Computed values

[DFT-r2SCAN] intermetallic HfZnGa (space group C2/m): volume = 17 Å³/atom
[DFT-r2SCAN] CsNaGeF6 (space group Pbcm): fluorine 2p occupation number per atom = 5.7, VBM-referenced center of mass of the occupied F 2p partial DOS = -1.44 eV
[DFT-r2SCAN] intermetallic W₂Ni₈Pt (space group C2/m): (ρλ)_max (worst transport axis) = 28.7 ×10⁻¹⁶ Ω m²
[r2SCAN+U] Tl₂HgUCl₆ (thallium mercury uranium chloride) (space group P1): DOS effective mass m_d* of the conduction band = 16 mₑ, effective density of states at the conduction band edge at 300 K = 1.6e+21 cm^-3, gap to the next-higher conduction band in the same spin channel = 0.46 eV, separation between E_c↑ and E_c↓ = 1.00 eV, effective mass of a hole (m*_h) = 16 mₑ, density of states effective mass of holes = 9.5 mₑ
[r2SCAN+rVV10] BaAcPSe (space group R3m): NN Ac–P separation = 3.06 Å, NN Ac–Se separation = 3.25 Å, NN Ba–P separation = 3.28 Å
[DFT-HSE06] CrAm2SbO7 (space group Imma): theoretical VBM–CBM gap = 2.4 eV
[DFT-r2SCAN] Ca3Zn3Al2 (space group Pnma): Ca 3d contribution to N(E_F) in states per eV per Ca atom = 0.60, Zn 3d contribution to N(E_F) in states per eV per Zn atom = 0.011, Al 3p contribution to N(E_F) in states per eV per Al atom = 0.65
[DFT-r2SCAN] intermetallic TiCd (space group P4/nmm): titanium 3d occupation number per atom = 3.0, centroid of the occupied Ti 3d PDOS (E_F = 0) = -1.20 eV, cadmium 4d occupation number per atom = 10, centroid of the occupied Cd 4d PDOS (E_F = 0) = -9.30 eV
[r2SCAN+rVV10] Ba₃Al₂S₆ (barium aluminum sulfide) (space group C2/c): DOS effective mass m_d* of the conduction band = 2.8 mₑ, effective density of states at the conduction band edge at 300 K = 1.2e+20 cm^-3, gap to the next-higher conduction band = 0.08 eV, effective mass of a hole (m*_h) = 1.9 mₑ, density of states effective mass of holes = 2.0 mₑ, N_v at 300 K = 7.2e+19 cm^-3
[DFT-r2SCAN] CrRuZn (space group I4mm): average interband contribution to Im(ε) in the 800–2500 nm range = 35
[DFT-r2SCAN] intermetallic PdAu₆Al₂ (space group C2/m): enthalpy of formation = -0.3 eV atom⁻¹
[r2SCAN+rVV10] CsBi5S8 (space group C2/m): second-order elastic constant C44 = 14.6 GPa, second-order elastic constant C55 = 18.4 GPa, second-order elastic constant C66 = 16.2 GPa, second-order elastic constant C15 = 2.2 GPa, second-order elastic constant C25 = 5.4 GPa, second-order elastic constant C35 = 12.9 GPa
[r2SCAN+rVV10] C₃₂H₃₀Mn₂N₂O₁₀ (space group P1̄): net spin moment = 0.0 μ_B/atom
[DFT-r2SCAN] intermetallic Pd₂AuAl₂ (space group P4/mbm): NN Pd–Al separation = 2.56 Å, NN Au–Al separation = 2.74 Å
[DFT-r2SCAN] intermetallic Ca₂RhZn (space group Amm2): G-modulus = 23.2 GPa, E = 59.1 GPa, Poisson's ratio σ = 0.27, mass per unit volume = 4.30 g/cm³, bulk modulus B = 43.5 GPa, universal anisotropy factor A_U = 0.13
[DFT-r2SCAN] Ag₃Cr₃TiS₈ (silver chromium titanium sulfide) (space group Cm): B/G = 2.93, longitudinal speed of sound = 4.57 km/s, shear-wave speed c_s = 2.21 km/s, Debye sound velocity v_D = 2.49 km/s, Debye temperature = 277 K, minimum lattice thermal conductivity κ_min = 0.70 W/(m K)